{"compound": "BaLu6Ge7O24", "space_group": "P21/m", "method": "r2SCAN", "ΔH_f [eV per atom]": -2.78}
{"compound": "AlCrV2O6", "space_group": "R3", "method": "r²SCAN+U", "ΔH_f [eV per atom]": -2.67}